{"compound": "siloxane-terminated α-quartz SiO2(0001)", "system": "band of the symmetric C-H stretch of CH3 bonded to N (2 modes per cell) at the reacting site after the step SiMe3(NMe2) → SiMe3* + NMe2*, cell area 1.4 nm²", "method": "r2SCAN+rVV10", "remark": "not checked against measurements; the product may have lower forms", "infrared intensity (per cell, field normal to the surface) [km/mol]": 44}
{"compound": "reaction SiN(CH3)2* → N(CH3)2* + Si* on Ru/Si-terminated CsCl-type RuSi(110) precovered with 6.2 C per nm²", "system": "surface cell area 0.97 nm²", "method": "harmonic transition-state theory on optB88-vdW//rev-vdW-DF2", "remark": "the same calculation in rev-vdW-DF2 missed its lab check on clean surfaces' barriers; the surface itself rearranges; the layer rearranges into a higher form than its reference, and a lower one may exist; an adsorbed state may be short-lived; the saddle has no imaginary mode on a rigid slab; may include a further rebuilding of the surface; the barrier may be too low, as DFT didn't follow the whole path; the saddle is mainly another motion than the bond's breaking", "log10 of the forward rate constant in s⁻¹ (200 °C)": 4.8, "log10 of the forward rate constant in s⁻¹ (300 °C)": 6.1, "log10 of the forward rate constant in s⁻¹ (400 °C)": 7.1}
{"compound": "gaseous WHEt5⁻", "system": "doublet, rearranged, anion of: pentaethylhydridotungsten", "method": "ωB97X-D3(BJ)", "Hirshfeld charge on the W atom [e]": 0.42, "Hirshfeld spin population on the W atom": 0.84}
{"compound": "reaction Ni(dmap)* + H* → Ni* + Hdmap* on Al-terminated Ni2Al3(10-11)", "system": "Hdmap: 1-dimethylamino-2-propanol, dmap: 1-dimethylamino-2-propoxide", "method": "rev-vdW-DF2", "remark": "the saddle is only one stage's, and another may be higher; DFT didn't follow the whole path", "Ni-N distance in the transition state (breaking bond) [Å]": 2.07, "O-H distance in the transition state (forming bond) [Å]": 1.28, "magnitude of the transition state's imaginary frequency (rigid slab) [cm-1]": 1196, "net Bader charge on the adsorbate in the transition state [e]": -2.25, "zero-point correction to the forward barrier [eV]": -0.06}
{"compound": "non-crystalline In–Ga–Zn oxide with [In]:[Ga]:[Zn] = 2:1:2", "system": "O atom (neighbours Zn at 1.91 Å (which has 4 O), Zn at 1.91 Å (4 O), In at 2.07 Å (6 O)), no defects, quench #7, broadening = 1 eV, energy calibrated to expt. ZnO peak", "method": "r2SCAN with half a core hole", "remark": "such values missed their lab check; a learned potential made the glass", "onset of the O K-edge absorption (where the cross-section reaches 0.25 Mb) [eV]": 531.23, "centroid of the O K-edge absorption (over 528 to 548 eV) [eV]": 538.47, "peak energy of the O K-edge absorption (1st of 3 peaks) [eV]": 535.1, "peak energy of the O K-edge absorption (2nd of 3 peaks) [eV]": 538.1, "peak energy of the O K-edge absorption (3rd of 3 peaks) [eV]": 546.1}
{"compound": "zinc-blende GaP", "space_group": "F-43m", "system": "Ga on P's site, charge 0, spin 1, about C3v symmetry, nucleus: Ga with 4 P at 2.35 to 2.36 Å, 6.05 Å from the atom with the most spin, mean of 3 alike", "method": "DD-PBE0 on HSE06 geometries", "remark": "the ground state is unsure; the isotropic part lacks core polarization", "isotropic ⁶⁹Ga hyperfine coupling a [MHz]": 11.7, "axial ⁶⁹Ga hyperfine coupling b (A∥ = a + 2b) [MHz]": 1.81}
{"compound": "a free-standing (001) film of 8 cation layers cut from polar orthorhombic (Pca21) ZrO2", "system": "polar axis c, 1×2 cell, with 1 × (O²⁻ added on the positive face and O²⁻ taken off on the negative face) per 53 Å² cell", "method": "r2SCAN+rVV10", "remark": "not checked against measurements", "change from the bulk in the spacing between cation layers 7 and 8 (counted from the polarization's positive face) [%]": 7.1}
{"compound": "surface reaction Si2H6(ads) → 2 SiH3(ads) on Si-terminated NiSi2(111) with 5.2 CH2CHCH2 per nm² coadsorbed", "system": "surface cell area 1.15 nm²", "method": "r2SCAN+rVV10//rev-vdW-DF2", "remark": "the same calculation in rev-vdW-DF2 missed its lab check on clean surfaces' barriers; the layer has a lower arrangement that the search missed; the surface itself rearranges; counts from the reactant's rearranged layer; the search may have missed a lower arrangement of the layer; no saddle, and the path may rise further", "energy of the proposed path's top relative to the gas-phase reactant [eV]": 2.52}
{"compound": "the reaction SiH2I2* → SiH2I* + I* on Si-terminated C54-TiSi2(111) precovered with 17.6 Ti per nm²", "system": "1.36 nm² cell", "method": "r2SCAN+rVV10//rev-vdW-DF2", "remark": "the same calculation in rev-vdW-DF2 missed its lab check on clean surfaces' barriers; no saddle, as the path falls straight to the products; a reactant or product has no intact minimum; further bonds break past the saddle", "energy of the proposed path's top relative to the gas-phase reactant [eV]": -1.02}
{"compound": "a single Na adatom on bare Si(100), with buckled dimers (p(2×2))", "method": "transition-state theory on HSE06//r2SCAN+rVV10 with r2SCAN+rVV10's prefactor", "remark": "the same calculation in r2SCAN+rVV10 missed its lab check on barriers; probably depends on the cell's size; the prefactor is assumed, and may be tenfold off", "rate per path of hopping in the easiest direction (25 °C) [s⁻¹]": 1.9e+09, "rate per path of hopping in the easiest direction (100 °C) [s⁻¹]": 7.1e+09, "rate per path of hopping in the easiest direction (250 °C) [s⁻¹]": 3.1e+10}
{"compound": "lone H adatom on bare wurtzite ZnO(10-10)", "method": "transition-state theory on rev-vdW-DF2 with r2SCAN+rVV10's prefactor", "remark": "the same calculation in r2SCAN+rVV10 missed its lab check on barriers", "rate per path of hopping in the second easiest direction (25 °C) [s⁻¹]": 7.1e-17, "rate per path of hopping in the second easiest direction (100 °C) [s⁻¹]": 6.1e-11, "rate per path of hopping in the second easiest direction (250 °C) [s⁻¹]": 0.00038, "rate per path of hopping in the second easiest direction (400 °C) [s⁻¹]": 2.4}
{"compound": "Ni(CH2CHCH2)2 adsorbed on Ni-terminated δ-Ni2Si(100) (axes b < a < c) precovered with 6.7 CH3 per nm²", "system": "surface cell area 1.05 nm²", "method": "rev-vdW-DF2", "remark": "this method missed its lab check on clean surfaces", "adsorption energy (negative if bound) [eV]": -0.49}
{"compound": "MgO", "space_group": "Fm-3m", "system": "B–Ga complex (B_{Mg}–Ga_{Mg}), lowest-energy configuration for each charge state", "method": "HSE06 hybrid DFT", "remark": "not checked against measurements", "relaxation volume (charge 0) [Å³]": 14.1, "slope of the formation energy with tensile biaxial strain in the (001) plane (charge 0, minimum over orientations) [meV/%]": -241, "slope of the formation energy with tensile biaxial strain in the (001) plane (charge 0, maximum over orientations) [meV/%]": -117, "slope of the formation energy with tensile strain under uniaxial stress along [110] (charge 0, minimum over orientations) [meV/%]": -145, "slope of the formation energy with tensile strain under uniaxial stress along [110] (charge 0, maximum over orientations) [meV/%]": 34}
{"compound": "amorphous gallium zinc oxide with an atomic Ga:Zn ratio of 2:1", "system": "O atom (bonded to 2 Ga and 1 Zn; 2.94 Å from the defect) at an O vacancy (charge +2; the missing O was bonded to 2 Ga and 2 Zn; nearest metals Ga at 2.2 Å, Zn at 2.4 Å, Ga at 2.4 Å, Zn at 2.7 Å and Zn at 2.8 Å)", "method": "LAK on r2SCAN geometries", "remark": "such values missed their lab check; a learned potential made the glass", "quadrupole coupling C_Q of ¹⁷O [MHz]": -5.31}
{"compound": "amorphous In-Zn oxide (In:Zn = 1:5)", "system": "O atom (bonded to 4 Zn at 1.92 to 2.03 Å) (the lower in coupling of 2 such), defect-free, quenched sample 3", "method": "r2SCAN meta-GGA", "remark": "such values missed their lab check; a learned potential made the glass; the sign means little, as η is near 1", "quadrupole coupling C_Q of ¹⁷O [MHz]": -1.64, "field-gradient asymmetry η": 0.99}
{"compound": "an N dangling bond (backed by two Si and one Ga) with O in place of the N near the interface of Si3N4 on the polar faces of Al0.25Ga0.75N", "system": "1.4 Å into the amorphous Si3N4 from interface 1, the metal face, (0001), of Al0.25Ga0.75N against Si3N4", "method": "TASK", "remark": "one site in one model; a metastable level in HSE06; its depth differs with its charge; the same calculation in HSE06 missed its lab check", "transition level above valence band of Al0.25Ga0.75N (-1/-2) [eV]": 3.30}